First-principles data

crystal  space group  case  functional  remark  result
magnesium mercury cadmium sulfide MgHg₂Cd₂S₅  Imm2, No. 44  at the lattice parameters of MgHg₂Zn₂S₅  PBEsol  without LO-TO splitting  ω_max(Γ) 415 cm-1
ZrTiBSe  P-6m2  -  PBEsol+DMFT  -  maximum long-time d-shell magnetic moment in the paramagnetic phase 0.111 μB; maximum equal-time d-shell moment 1.554 μB; quasiparticle mass enhancement factor m*/m_b 1.095
In₂PSb  R3m, No. 160  -  N12  without LO-TO splitting  ω_max(Γ) 313 cm-1
Zr-Ni-Ag compound Zr₂NiAg  Fm3̄m, No. 225  -  PBEsol  -  density of states within about 0.2 eV of the Fermi energy 1.298 states/eV per atom; average v_F 3.190 10⁵ m/s; Hill-averaged shear modulus G_H 10.41 GPa; polycrystalline Young's modulus (Hill) 30.45 GPa; elastic stiffness constant C11 139.8 GPa; elastic stiffness constant C12 134.4 GPa